In2O in Pn-3m by PBEsol => lowest zone-center optical phonon frequency (negative if imaginary) -95.80 cm-1
Cu2InAlO4 in P-3m1, no. 164 by HSEsol => calculated minimum direct band gap 3.270 eV